Calculated properties

Q: What does r2SCAN+rVV10 give for an I atom (bonded to 2 Zr of the surface) of reacted TiI4 (split into I3Ti (on O and Zr) and I (on Zr)) on ZrO2(-111) (monoclinic, clean surface) (coverage 0.75 per nm²) (remark: other products may be lower)?
A: The shortest I(adsorbate)–Zr(surface) bond length is 2.97 Å, the d_max(I–Zr) to the surface is 3.36 Å and the height above the topmost non-hydrogen atom of the adsorbate-free surface is 1.4 Å.

Q: What does r2SCAN ΔSCF on r2SCAN+rVV10 geometries give for a Si atom (bonded to 3 H and Cl) of intact adsorbed SiH3Cl on Ir(111), with a quarter layer of O in fcc hollows (2×2) (coverage 0.98 per nm²) (remark: not checked against measurements; at best metastable, as a reacted form is lower)?
A: The ΔBE(Si 2p3/2) vs. Si bonded to 3 H and Cl in SiH3Cl(g) (adsorbate-free surface work function added) is -1.18 eV, the initial-state part of the Si 2p3/2 shift (relative to Si bonded to 3 H and Cl in gaseous SiH3Cl, after adding the adsorbate-free surface's work function) is 1.08 eV and the final-state (screening) part of the Si 2p3/2 shift (relative to Si bonded to 3 H and Cl in gaseous SiH3Cl, after adding the adsorbate-free surface's work function) is -2.26 eV.